formula  symmetry  functional  reflectivity (450 nm) [%]  reflectivity (550 nm) [%]  reflectivity (633 nm) [%]  reflectivity (650 nm) [%]
ScMg2Rh  #99  r²SCAN  49  49  54  55
VCo2Cu  Fm-3m  r²SCAN  71  64  59  59